crystal & space group & system & functional & result \\
\hline
ordered CdSiSb$_{0.5}$As$_{1.5}$ & C2, No. 5 & - & AMSET without the carriers' screening of phonons (r2SCAN's bands fitted to HSE06's, with spin-orbit coupling) & electron mobility at room temperature (AMSET) 2012 cm2/V·s; AMSET-calculated power factor (PF) at room temperature, maximised over electron concentration 8.0 μW/(cm K²); thermoelectric power from AMSET for 10¹⁹ electrons/cm³ at room temperature -74 μV K⁻¹; peak n-type ZT at room temperature with an assumed lattice thermal conductivity 0.21; second-best-axis μ$_{n}$ at room temperature computed with AMSET 1873 cm2/V·s; electron POP scattering rate at room temperature (undoped crystal) 8.2 per ps \\
NaInSn2 & P212121 & temperature: 300, bands: hse06, carriers: electrons, doping: 19 & AMSET without the carriers' screening of phonons (r2SCAN's bands fitted to HSE06's, with spin-orbit coupling) & electron mobility at room temperature (AMSET) 2039 cm2/V·s; second-best-axis μ$_{n}$ at room temperature computed with AMSET 2158 cm2/V·s; fraction of electron scattering due to polar phonons in the pure crystal at room temperature 94 %; electron POP scattering rate at room temperature (undoped crystal) 8.2 per ps; AMSET-calculated mobility at room temperature for an electron concentration of 10¹⁹ cm⁻³ 1179 cm2/V·s; electrical conductivity at an electron concentration of 10¹⁹ cm⁻³ and 300 K (AMSET) 1889 S/cm \\
ordered ZnTe$_{0.5}$S$_{0.5}$ & Cm, No. 8 & - & AMSET without the carriers' screening of phonons (r2SCAN's bands fitted to HSE06's, with spin-orbit coupling) & electron mobility at room temperature (AMSET) 375 cm2/V·s; AMSET-calculated power factor (PF) at room temperature, maximised over electron concentration 3.0 μW/(cm K²); thermoelectric power from AMSET for 10¹⁹ electrons/cm³ at room temperature -102 μV K⁻¹; peak n-type ZT at room temperature with an assumed lattice thermal conductivity 0.08; second-best-axis μ$_{n}$ at room temperature computed with AMSET 372 cm2/V·s; electron POP scattering rate at room temperature (undoped crystal) 27.1 per ps \\
magnesium germanium arsenide & I$\bar{4}$2d, No. 122 & - & AMSET without the carriers' screening of phonons (r2SCAN's bands fitted to HSE06's, with spin-orbit coupling) & electron mobility at room temperature (AMSET) 2753 cm2/V·s; AMSET-calculated power factor (PF) at room temperature, maximised over electron concentration 7.6 μW/(cm K²); thermoelectric power from AMSET for 10¹⁹ electrons/cm³ at room temperature -84 μV K⁻¹; peak n-type ZT at room temperature with an assumed lattice thermal conductivity 0.20; second-best-axis μ$_{n}$ at room temperature computed with AMSET 2389 cm2/V·s; electron POP scattering rate at room temperature (undoped crystal) 4.9 per ps \\